We ran r2SCAN on VRh5In4 (#123) and found that its electronic DOS at the Fermi energy is 0.54 per eV per atom.

We ran r2SCAN on Ba2Pd4AuGe3 (#115) and found that its electronic DOS at the Fermi energy is 0.49 per eV per atom.